First-principles data

Crystal, Space group, System, Functional, DOS within ~0.4 eV of EF [states/eV per atom]
Li3In, "I4/mmm, #139", "neutral V_Li center (site 2 of 2), simulation box of 32 atoms", DFT (r2SCAN), 0.375